- reaction Rh(CH2CHCHCH2)* + O* → Rh* + CH2CHCH(CH2)O* on Rh(100): RPBE//rev-vdW-DF2 (remark: this method puts whole depositions too far uphill) reaction energy (each species adsorbed separately) 0.75 eV